When Co8S9Cl60 [C2] (anion: Cl) is calculated with DFT-r2SCAN, the hydrolysis energy (forming HCl) is -1.30 eV per H₂O.